DFT results

[DFT-HSE06] ilmenite-type nickel titanium oxide, F_O defect, 1 in every 24 substituted (remark: not the ground state; doubtful: it includes the strain energy of another functional's geometry): substitution energy = 0.47 eV